We ran hybrid DFT (HSE06) on neutral Sb on the In site (Sb_In) (site 3 of 3) in Al3In3AsSb5 (Pmm2, orthorhombic) (calculated in a cell of 24 atoms) and found that its calculated widest gap in the density of states around EF is 0.214 eV and its calculated electronic gap between occupied and empty levels is 0.214 eV. We ran HSEsol on Sb incorporated on the Si sublattice (Sb_Si) in magnesium orthosilicate (Fd-3m, cubic) (substituted fraction x = 1/4) and found that its calculated widest gap in the density of states around EF is 2.869 eV and its calculated electronic gap between occupied and empty levels is 0.000 eV. Experiment gives undoped Mg2SiO4 (forsterite, Pnma) a band gap of 8.7 eV (300 K, normal-incidence specular reflectance). We ran DFT (PBEsol) on Al2InP3 (Cm, monoclinic) and found that its calculated widest gap in the density of states around EF is 1.697 eV and its calculated electronic gap between occupied and empty levels is 1.697 eV. We ran PBE0@PBE on Hf2N2S (Immm) and found that its calculated widest gap in the density of states around EF is 3.944 eV and its calculated electronic gap between occupied and empty levels is 3.944 eV. When C substituting for N in B2PN (P-4m2) (1 in 8) is calculated with DFT (r2SCAN), the calculated widest gap in the density of states around EF is 0.741 eV and the calculated electronic gap between occupied and empty levels is 0.000 eV. When Li2TaNbO6 (R3) is calculated with hybrid DFT (HSE06), the calculated widest gap in the density of states around EF is 4.995 eV and the calculated electronic gap between occupied and empty levels is 4.995 eV. We ran HSE06@PBE on a neutral O interstitial in Rb2O6IBr (R3m) (30-atom cell) and found that its calculated widest gap in the density of states around EF is 3.126 eV and its calculated electronic gap between occupied and empty levels is 3.126 eV. We ran optB88-vdW on a neutral Li interstitial in Hf4ZrTi3S16 (P-3m1) (24-atom cell) and found that its calculated widest gap in the density of states around EF is 0.355 eV and its calculated electronic gap between occupied and empty levels is 0.000 eV.